Computed values

## Hg2SeTe (space group Pmn21), (100) surface, 6.7 Å film
mBEEF results
electron affinity: 4.57 eV

## Mg4IrCu3 (space group P4/mmm), neutral Cu-on-Ir antisite, 32-atom cell, from the pure elements
PET-OMat-S (machine-learned potential) results
formation energy: 0.68 eV

## MgLa<sub>2</sub>YCo (space group P4/mmm)
DFT (PBEsol) results
density of states within about 0.4 eV of the Fermi level: 1.157 states/eV per atom

## Y<sub>3</sub>NiSn<sub>5</sub> (space group P31m), neutral Sn vacancy (9-fold site), periodic cell with 27 atoms
DFT (PBEsol) results
density of states within about 0.4 eV of the Fermi level: 0.605 states/eV per atom